{"formula": "methylated amorphous SiO2 with 2.8 Si-CH3/nm² and 1.4 OH/nm² (model of SiOCH)", "case": "RuO4 adsorbed on a full inhibitor layer of butanoic acid (bound by nPrCOOH + OH* → C4H7O2* + H2O; 0.7 per nm²), slab cell with a surface area of 1.45 nm²", "xc": "optB88-vdW//r2SCAN+rVV10", "remark": "not checked against measurements; one patch of a glass that a learned potential made; the slab may have a lower form", "molecular adsorption energy (negative if bound) [eV]": -0.45}
{"formula": "clean W(110)", "case": "tetrakis(dimethylamido)hafnium adsorbed on a full inhibitor layer of butanal (bound by butanal → C4H7O* + ½ H2; 4.0 per nm²), slab cell with a surface area of 1.48 nm²", "xc": "r2SCAN+rVV10", "remark": "not checked against measurements", "molecular adsorption energy (negative if bound) [eV]": -0.71}
{"formula": "bare Ru(0001)", "case": "(2,4-dimethylpentadienyl)(ethylcyclopentadienyl)ruthenium adsorbed on a full inhibitor layer of butanethiol (bound by BuSH → C4H9S* + ½ H2; 5.7 per nm²), less one molecule per cell,, 1.57 nm² cell", "xc": "optB88-vdW//r2SCAN+rVV10", "remark": "not checked against measurements", "molecular adsorption energy (negative if bound) [eV]": -0.82}
{"formula": "amorphous Si3N4 with surface densities of 4.3 NH2 and 4.3 NH per nm²", "case": "TiBr4 adsorbed, slab cell with a surface area of 1.16 nm²", "xc": "r2SCAN+rVV10", "remark": "not checked against measurements; includes a surface proton's move; one patch of a glass that a learned potential made; the slab has a lower form", "molecular adsorption energy (negative if bound) [eV]": -1.78}